First-principles data

We ran r2SCAN meta-GGA on AgAuAl2O4 (space group P-6m2) and found that its ΔE_f is -2.18 eV/atom.
We ran r2SCAN+rVV10 on tetragonal Cu6ZnCdSn4O12 (space group I4mm, tetragonal) and found that its ΔE_f is -0.93 eV/atom.
When cubic Hf2Ru6C (space group Fm-3m, cubic) is calculated with vdW-DF-cx (remark: doubtful: it includes the strain energy of another functional's geometry), the ΔE_f is -0.35 eV/atom.
We ran PET-MAD-S 1.6 (machine-learned potential) on Pd3Ag2Hg2 (space group C2/c) and found that its ΔE_f is -0.15 eV/atom.
When monoclinic CoCu2 (space group P2/m, monoclinic) is calculated with r2SCAN meta-GGA, the ΔE_f is 0.13 eV/atom.
When CaPt3Si (space group I4mm) is calculated with N12 (remark: doubtful: it includes the strain energy of another functional's geometry), the ΔE_f is -0.85 eV/atom.
We ran r2SCAN meta-GGA on orthorhombic Cs2AgCuO4 (space group Amm2, orthorhombic) and found that its ΔE_f is -0.95 eV/atom.
When a sheet of Ge2S3Se is calculated with GGA-PBEsol, the ΔE_f is -0.25 eV/atom.
We ran r2SCAN meta-GGA on orthorhombic CaPdNiAl5 (space group Imm2, orthorhombic) and found that its ΔE_f is -0.58 eV/atom.
When orthorhombic NbVMoSi (space group Ama2, orthorhombic) is calculated with optB88-vdW (remark: doubtful: it includes the strain energy of another functional's geometry), the ΔE_f is -0.33 eV/atom.
We ran r2SCAN+D3(BJ) on a sheet of CdClI (space group P21/m) (1 layer) and found that its ΔE_f is -1.12 eV/atom.
We ran MACE-MPA-0 (machine-learned potential) on ScNi4Au (space group F-43m) and found that its ΔE_f is -0.39 eV/atom.
When a sheet of TeSeF (space group P-1) (1 layer) is calculated with r2SCAN+D3(BJ), the ΔE_f is -0.72 eV/atom.
We ran r2SCAN meta-GGA on RuPdGaAl (space group F-43m) and found that its ΔE_f is -0.65 eV/atom.
We ran HSE06 hybrid DFT on monoclinic Nb2NiGe2 (space group C2/m, monoclinic) (remark: doubtful: it includes the strain energy of another functional's geometry) and found that its ΔE_f is -0.54 eV/atom.
We ran r2SCAN meta-GGA on rhombohedral Cd4ZnO5 (space group R3m, rhombohedral) and found that its ΔE_f is -1.22 eV/atom.
When hexagonal Ba7SrS8 (space group P-6m2, hexagonal) is calculated with GGA-PBEsol, the ΔE_f is -2.09 eV/atom.
We ran r2SCAN+rVV10 on Rb2TeBr4I2 (space group I4/m) and found that its ΔE_f is -1.31 eV/atom.
We ran DFT-LDA on monoclinic Bi2Sb2SeTe5 (space group P2/m, monoclinic) and found that its ΔE_f is -0.18 eV/atom.
When tetragonal Pt3Ag2 (space group I4/mmm, tetragonal) is calculated with HSE06 hybrid DFT (remark: doubtful: it includes the strain energy of another functional's geometry), the ΔE_f is -0.02 eV/atom.
When monoclinic BaSrAg2Au2Sn2Se8 (space group P2, monoclinic) is calculated with DFT-LDA (remark: doubtful: it includes the strain energy of another functional's geometry), the ΔE_f is -0.60 eV/atom.
When a sheet of MgS2C2O6F6 (space group R-3) (1 layer) is calculated with r2SCAN+D3(BJ), the ΔE_f is -1.80 eV/atom.
We ran RPA@r2SCAN on Au4InSb3 (space group Cm) (remark: doubtful: it includes the strain energy of another functional's geometry) and found that its ΔE_f is -0.03 eV/atom.
When rhombohedral HgZn3S3Se (space group R3m, rhombohedral) is calculated with r2SCAN meta-GGA, the ΔE_f is -0.75 eV/atom.